Calculated properties

O-site N dopant in low-density a-InGaZnO4 (4.75 g/cc), O site, d(Ga–O) = 1.86, 1.89 Å and d(In–O) = 2.23 Å in the defect-free cell by HISS (remark: a learned potential made the glass; not checked against measurements, and a related check on crystals missed; a single hole may be bound too weakly; one site in one model; includes a lasting rearrangement of the glass) → (+1/0) donor level below the conduction band 1.18 eV, (+1/0) donor level above the valence band 2.42 eV